## copper [Fm-3m], freestanding 1.07 nm thick membrane with (100) surface orientation, made, thickness: 6 atomic layers, adsorbate: F (ordered, top side only), coverage: 7.8 atoms/nm²
RPBE on rescaled r2SCAN geometries results
remark: this method missed its lab check on elements' work functions
WF (avg. of top and bottom faces): 5.41 eV

## iridium [Fm-3m], freestanding 1.16 nm thick membrane with (100) surface orientation, made, number of atomic layers N = 6
PBEsol on rescaled r2SCAN geometries results
remark: this method missed its lab check on elements' work functions
work function Φ: 5.72 eV

## an adlayer of SiH3 on Si-terminated tetragonal WSi2(112), 1.24 nm² cell
rev-vdW-DF2 results
remark: the surface itself rearranges
work function at an adsorbate density of 8.0 nm⁻²: 4.88 eV
average QTAIM (Bader) charge per adsorbate at 8.0 nm⁻²: -0.03 e

## adsorbed layer of SiH on Si-terminated MnP-type RhSi(011), indexed with b < a < c, surface cell area 1.58 nm²
rev-vdW-DF2 results
work function at an adsorbate density of 7.6 nm⁻²: 4.58 eV
average QTAIM (Bader) charge per adsorbate at 7.6 nm⁻²: 0.25 e
work function at an adsorbate density of 10.1 nm⁻²: 4.53 eV
average QTAIM (Bader) charge per adsorbate at 10.1 nm⁻²: 0.21 e
work function at an adsorbate density of 12.6 nm⁻²: 4.62 eV
average QTAIM (Bader) charge per adsorbate at 12.6 nm⁻²: 0.14 e

## bare Pt(111), inhibitor layer of butanal (bound by butanal → C4H7O* + ½ H2), 1.67 nm² cell, 0.6 molecules per nm²
r2SCAN+rVV10 results
electron work function: 5.25 eV

## niobium [Im-3m], freestanding [111]-oriented nanowire, 0.49 nm in diameter,, 3-atom repeat unit
RPBE on rescaled r2SCAN geometries results
remark: this method missed its lab check on elements' work functions
work function Φ: 3.72 eV

## Br/Ag(100) with 6.0 Br atoms nm⁻² adsorbed on the originally clean surface, 1.33 nm² surface cell
r2SCAN+rVV10 results
remark: this method missed its lab check on level shifts
WF: 5.64 eV
ΔΦ relative to the unmodified surface: 1.37 eV

## ruthenium aluminide [Pm-3m], freestanding 3.13 nm thick membrane with (100) surface orientation, made, 21 atomic planes, top and bottom surfaces terminated by aluminum
PBEsol on rescaled r2SCAN geometries results
remark: this method missed its lab check on elements' work functions
work function Φ: 3.24 eV

## pseudomorphic molybdenum on tungsten (110), 3 ML thick
r2SCAN+rVV10 results
WF: 4.66 eV
d_min(first layer–W_sub): 2.73 Å
Bader charge per atom in the first layer: 0.05 e
magnitude of the Hirshfeld spin population N↑ − N↓ per atom in the top layer: 0.00 μB
top-layer d-band center, εd − EF: -0.17 eV

## an adlayer of CO on Si-terminated C49-TiSi2(021) (axes a < c < b), 1.36 nm² cell
rev-vdW-DF2 results
work function at an adsorbate density of 11.1 nm⁻²: 5.45 eV
average QTAIM (Bader) charge per adsorbate at 11.1 nm⁻²: -0.46 e
work function at an adsorbate density of 11.8 nm⁻²: 5.43 eV
average QTAIM (Bader) charge per adsorbate at 11.8 nm⁻²: -0.47 e

## pseudomorphic ruthenium on iridium (111), 2 ML thick
r2SCAN+rVV10 results
WF: 5.14 eV
d_min(first layer–Ir_sub): 2.68 Å
Bader charge per atom in the first layer: 0.17 e
magnitude of the Hirshfeld spin population N↑ − N↓ per atom in the top layer: 0.00 μB
top-layer d-band center, εd − EF: -1.65 eV

## ruthenium [P63/mmc], freestanding 0.43 nm thick membrane with (0001) surface orientation, made, number of atomic layers N = 2
RPBE on rescaled r2SCAN geometries results
remark: this method missed its lab check on elements' work functions
work function Φ: 4.88 eV

## cobalt [P63/mmc], freestanding 1.39 nm thick membrane with (0001) surface orientation, made, number of atomic layers N = 7
DFT-PBEsol results
remark: this method missed its lab check on elements' work functions
work function Φ: 5.11 eV

## RhAl(110) slab with Al/Rh termination and a PF3 adsorbate layer, surface cell area 1.01 nm²
rev-vdW-DF2 results
work function at an adsorbate density of 4.0 nm⁻²: 5.25 eV
average QTAIM (Bader) charge per adsorbate at 4.0 nm⁻²: 0.00 e
work function at an adsorbate density of 4.9 nm⁻²: 5.24 eV
average QTAIM (Bader) charge per adsorbate at 4.9 nm⁻²: -0.02 e
work function at an adsorbate density of 5.9 nm⁻²: 5.18 eV
average QTAIM (Bader) charge per adsorbate at 5.9 nm⁻²: -0.05 e

## formerly bare TiN(100) after exchanging 1.4 N per nm² for Cl at 3 Cl per N, 0.71 nm² surface cell
RPBE//r2SCAN+rVV10 results
WF: 4.96 eV
ΔΦ relative to the unmodified surface: 2.32 eV

## layer of CH3C adsorbed on the nitrogen-terminated (10-11) face of epsilon-TaN, surface cell area 1.12 nm²
rev-vdW-DF2 results
work function at an adsorbate density of 6.3 nm⁻²: 3.98 eV
average QTAIM (Bader) charge per adsorbate at 6.3 nm⁻²: -0.64 e
work function at an adsorbate density of 7.1 nm⁻²: 3.74 eV
average QTAIM (Bader) charge per adsorbate at 7.1 nm⁻²: -0.53 e